Within r2SCAN+rVV10, a surface O atom (bonded to 3 Hf, and to Al of the adsorbate; 1.6 Å below the adsorbate-free surface's top heavy atom) beside the adsorbed product of the step O-H* + O-AlMe(OiPr)* → (O)2Al(OiPr)* + CH4 (earlier: AlMe2(OiPr) monomer binds at O-H and loses Me as CH4) on hydroxylated (-111) face of monoclinic-phase HfO$_{2}$ bearing 2.3 terminal and 2.3 bridging OH groups per square nanometer (adsorbed at a surface density of 0.76 × 10¹⁴ per cm²) (remark: the product may have lower forms) is found to have a shortest bond length O-Hf of 2.17 Å, a longest bond length O-Hf of 2.21 Å and a bond length O-Al (to the adsorbate) of 1.90 Å.